1. BiS2 (C2/m): r²SCAN r2SCAN λep at 0.05 e⁻/atom doping 0.93, Allen-Dynes logarithmic average frequency ωln for n-type doping of 0.05 carriers per atom, calculated with r2SCAN 10.3 meV, r2SCAN superconducting transition temperature from anisotropic theory with 0.05 added electrons per atom 7.7 K, r2SCAN superconducting transition temperature at a doping of 0.05 electrons per atom 7.1 K
2. Tl4ThSe4 (C2/m): r²SCAN r2SCAN λep at 0.05 e⁻/atom doping 0.48, Allen-Dynes logarithmic average frequency ωln for n-type doping of 0.05 carriers per atom, calculated with r2SCAN 5.1 meV, r2SCAN superconducting transition temperature from anisotropic theory with 0.05 added electrons per atom 0.6 K, r2SCAN superconducting transition temperature at a doping of 0.05 electrons per atom 0.5 K
3. Bi2GeTe4 (R-3m): r²SCAN r2SCAN λep at 0.05 e⁻/atom doping 0.59, Allen-Dynes logarithmic average frequency ωln for n-type doping of 0.05 carriers per atom, calculated with r2SCAN 6.0 meV, r2SCAN superconducting transition temperature from anisotropic theory with 0.05 added electrons per atom 1.4 K, r2SCAN superconducting transition temperature at a doping of 0.05 electrons per atom 1.3 K
4. BaCaPb (Pnma): r²SCAN r2SCAN λep at 0.05 e⁻/atom doping 0.42, Allen-Dynes logarithmic average frequency ωln for n-type doping of 0.05 carriers per atom, calculated with r2SCAN 8.0 meV, r2SCAN superconducting transition temperature from anisotropic theory with 0.05 added electrons per atom 0.5 K, r2SCAN superconducting transition temperature at a doping of 0.05 electrons per atom 0.5 K
5. BaCaSn (Pnma): r²SCAN r2SCAN λep at 0.05 e⁻/atom doping 0.35, Allen-Dynes logarithmic average frequency ωln for n-type doping of 0.05 carriers per atom, calculated with r2SCAN 9.0 meV, r2SCAN superconducting transition temperature from anisotropic theory with 0.05 added electrons per atom 0.2 K, r2SCAN superconducting transition temperature at a doping of 0.05 electrons per atom 0.2 K
6. HfSnSe3 (Pnma): r²SCAN r2SCAN λep at 0.05 e⁻/atom doping 0.317, Allen-Dynes logarithmic average frequency ωln for n-type doping of 0.05 carriers per atom, calculated with r2SCAN 9.0 meV, r2SCAN superconducting transition temperature from anisotropic theory with 0.05 added electrons per atom 0.2 K, r2SCAN superconducting transition temperature at a doping of 0.05 electrons per atom 0.0 K
7. Bi2TeS2 (R3m): r²SCAN r2SCAN λep at 0.05 e⁻/atom doping 0.45, Allen-Dynes logarithmic average frequency ωln for n-type doping of 0.05 carriers per atom, calculated with r2SCAN 6.9 meV, r2SCAN superconducting transition temperature from anisotropic theory with 0.05 added electrons per atom 0.5 K, r2SCAN superconducting transition temperature at a doping of 0.05 electrons per atom 0.4 K
8. DySbTe3 (R3m): r²SCAN r2SCAN λep at 0.05 e⁻/atom doping 0.80, Allen-Dynes logarithmic average frequency ωln for n-type doping of 0.05 carriers per atom, calculated with r2SCAN 8.7 meV, r2SCAN superconducting transition temperature from anisotropic theory with 0.05 added electrons per atom 5.3 K, r2SCAN superconducting transition temperature at a doping of 0.05 electrons per atom 4.6 K